{"formula": "pristine Si(100) in the p(2×2) asymmetric-dimer structure", "case": "one impact of a neutral 50 eV Ar atom, incident at 75° from the normal, on a line that passes 1.56 Å from Si at the top and 1.55 Å from Si 0.7 Å below the top, slab at 0 K", "xc": "r²SCAN", "remark": "not checked against measurements; one trajectory, not a mean; too near zero to tell its sign", "residual energy change ΔE (relaxed slab and departed species at rest minus unperturbed slab and free projectile) [eV]": -0.03}